Calculated properties

formula, case, functional, remark, energy of the overall reaction per atom removed [eV]
SnF4(001), "reaction Sn* + 4 F* + 3 HCOOH(g) → Sn vacancy + SnF(HCOO)3(g) + 3 HF(g) at a top Sn atom (originally bonded to 6 F), 1.65 nm² cell", HSE06-D3(BJ)//r2SCAN+rVV10, r2SCAN+rVV10 missed its lab check on which materials etch, 3.62
F-terminated m-HfO2(-111) (18.3 F nm⁻²), "reaction Hf* + 4 F* + NH3(g) → Hf vacancy + HfF3(NH2)(g) + HF(g) at a top Hf atom (originally bonded to 6 F; already out on the surface, 6.3 Å from its lattice site), reconstructed surface, 1.31 nm² cell", rev-vdW-DF2//r2SCAN+rVV10, "r2SCAN+rVV10 missed its lab check on which materials etch; the surface has many rebuilt forms, and lower ones may exist; the surface is metastable, as it has a lower form", 3.16
GaF3(01-12) slab with one more GaF3 unit, "reaction Ga* + 3 F* + 3 Zn(C2H5)2(g) → Ga(C2H5)3(g) + 3 ZnF(C2H5)(g) at the added Ga atom (originally bonded to 6 F), surface unit cell of 2.01 nm²", ωB97M-V//r2SCAN+rVV10, r2SCAN+rVV10 missed its lab check on which materials etch, 2.01
amorphous ZrF4 model, "reaction Zr* + 4 F* + C2H6(g) → Zr vacancy + ZrF3(C2H5)(g) + HF(g) at a top Zr atom (originally bonded to 6 F), surface unit cell of 1.39 nm²", rev-vdW-DF2//r2SCAN+rVV10, r2SCAN+rVV10 missed its lab check on which materials etch; one site of one small amorphous model, 4.77
sixfold-coordinated site on the α-AlF3 (01-12) surface, "reaction Al* + 3 F* + 2 Sn(acac)2(g) → Al vacancy + AlF(acac)2(g) + 2 SnF(acac)(g) at a top Al atom (originally bonded to 6 F), surface unit cell of 1.92 nm²", rev-vdW-DF2//r2SCAN+rVV10, r2SCAN+rVV10 missed its lab check on which materials etch, 3.42
LaCl3(10-10) slab, "reaction La* + 3 Cl* + 3 HNMe2(g) → La vacancy + La(NMe2)3(g) + 3 HCl(g) at a top La atom (originally bonded to 8 Cl), surface unit cell of 1.96 nm²", HSE06-D3(BJ)//r2SCAN+rVV10, r2SCAN+rVV10 missed its lab check on which materials etch, 9.50
HfF4(100) slab, "reaction Hf* + 4 F* + 3 Htfac(g) → Hf vacancy + HfF(tfac)3(g) + 3 HF(g) (tfac = trifluoroacetylacetonate) at a top Hf atom (originally bonded to 6 F), surface unit cell of 1.52 nm²", HSE06-D3(BJ)//r2SCAN+rVV10, r2SCAN+rVV10 missed its lab check on which materials etch, 2.85